Calculated properties

Formula  Space group  System  Functional  Remark  Result
3C-silicon carbide  -  As_C center, q = +1, no scattering by free electrons or holes  PBEsol (partly with r2SCAN force constants) + T-matrix and Boltzmann transport  the same calculation in r2SCAN missed its lab check on dopants that give free carriers; the defect's scattering is probably a little low; may not be converged in the phonon mesh  κL at 300 K with 1 × 10¹⁷ defects/cm³ 480 W m-1 K-1; phonon heat conductivity for 1 × 10¹⁸ defects per cubic centimetre at 300 K 457 W m-1 K-1; kL (300 K, defect conc. 1e19 cm⁻³) 366 W m-1 K-1; κph (T = 300 K, N_def = 1 × 10²⁰ cm⁻³) 204 W m-1 K-1
silicon-I  -  Cu_i center, +1 charge state, 1 × 10²⁰ defects per cm³, excluding phonon scattering by free carriers  PBEsol (partly with r2SCAN force constants) + T-matrix and Boltzmann transport  the same calculation in r2SCAN missed its lab check on dopants that give free carriers  κL (300 K, massless defect, IFC perturbation only) 99.7 W m-1 K-1
zinc blende gallium arsenide  F-43m  H_As center, neutral, off-site H, vacancy–interstitial-like, defect concentration 1×10²⁰ cm⁻³  r2SCAN + T-matrix and Boltzmann transport  this method missed its lab check; rough, as an atom is too loosely held to be harmonic  300 K lattice thermal conductivity with phonon MFPs boundary-limited to 20 nm 4.39 W m-1 K-1; 300 K lattice thermal conductivity with phonon MFPs boundary-limited to 100 nm 6.66 W m-1 K-1; 300 K lattice thermal conductivity with phonon MFPs boundary-limited to 1000 nm 8.75 W m-1 K-1
corundum (alumina)  -  Sn_Al center, +1 charge state, 1 × 10²⁰ defects per cm³, excluding phonon scattering by free carriers  HSE06 (partly with r2SCAN force constants) + T-matrix and Boltzmann transport  the same calculation in r2SCAN missed its lab check on dopants that give free carriers; the defect's scattering is probably a little low  phonon thermal conductivity normal to the c-axis at 300 K 27.8 W m-1 K-1; lattice contribution to the thermal conductivity in the c direction at 300 K 28.5 W m-1 K-1
zinc blende aluminum phosphide  F-43m  F_P center, neutral, off-site F, vacancy–interstitial-like, defect concentration 1×10²⁰ cm⁻³  PBEsol (partly with r2SCAN force constants) + T-matrix and Boltzmann transport  the same calculation in r2SCAN missed its lab check  300 K lattice thermal conductivity with phonon MFPs boundary-limited to 20 nm 8.44 W m-1 K-1; 300 K lattice thermal conductivity with phonon MFPs boundary-limited to 100 nm 14.5 W m-1 K-1; 300 K lattice thermal conductivity with phonon MFPs boundary-limited to 1000 nm 22.4 W m-1 K-1
wurtzite aluminum nitride  P6_3mc  As_N center, q = +2, S = 2/2, n_def = 1×10²⁰ cm⁻³, without phonon–carrier scattering, orientational average  HSE06 (partly with r2SCAN force constants) + T-matrix and Boltzmann transport  the same calculation in r2SCAN missed its lab check on dopants that give free carriers; the defect's scattering is probably a little low; leaves out scattering by the defect's spin or reorientation; rough, as its electronic state depends on the k-points  phonon thermal conductivity at 300 K with defect-induced force-constant changes but no mass difference 86.6 W m-1 K-1
germanium-I  -  Au_Ge center, -1 charge state, 1 × 10²⁰ defects per cm³, excluding phonon scattering by free carriers  r2SCAN + T-matrix and Boltzmann transport  this method missed its lab check on dopants that give free carriers; rough, as its electronic state depends on the k-points; sensitive to a small gap between the defect's levels  κL (300 K, defect mass perturbation only) 39.6 W m-1 K-1; phonon thermal conductivity at 300 K with defect-induced force-constant changes but no mass difference 24.0 W m-1 K-1
wurtzite beryllium oxide  P6_3mc  Mg_Be center, direction-averaged, at a neutral defect density of 1e20 cm^-3  r2SCAN + T-matrix and Boltzmann transport  this method missed its lab check  300 K lattice thermal conductivity with phonon MFPs boundary-limited to 20 nm 45.5 W m-1 K-1; 300 K lattice thermal conductivity with phonon MFPs boundary-limited to 100 nm 100 W m-1 K-1; 300 K lattice thermal conductivity with phonon MFPs boundary-limited to 1000 nm 161 W m-1 K-1